crystal; symmetry; functional; mean atomic volume [Å³/atom]
RbCdClBr2; P21/m, no. 11; DFT (PBEsol); 32